low-density a-InGaZnO4 (ρ = 5.53 g/cm³), In atom (bonded to 5 O at 2.06 to 2.32 Å), quenched structure 1, no defects by DFT-r2SCAN (remark: such values missed their lab check, which had only other elements; a learned potential made the glass) => C_Q (e²qQ/h) of ¹¹⁵In -300 MHz, asymmetry ηQ of the quadrupole coupling tensor 0.26